- Cd2SSe in P-1: DFT-r2SCAN lattice parameter a 3.937 Å, lattice parameter b 7.883 Å, c-axis lattice parameter 8.811 Å